{"formula": "Ag2SO3", "sg": "P21/c", "xc": "DFT-r2SCAN", "CBM effective mass [m0]": 1.90}
{"formula": "InZn5Ba6", "sg": "Cmmm", "xc": "DFT-r2SCAN", "interband contribution to ε2 at 0.5 eV": 51, "interband contribution to ε2 at 0.75 eV": 34, "interband contribution to ε2 at 1 eV": 27, "interband contribution to ε2 at 1.25 eV": 18, "interband contribution to ε2 at 1.5 eV": 13, "interband contribution to ε2 at 2 eV": 14}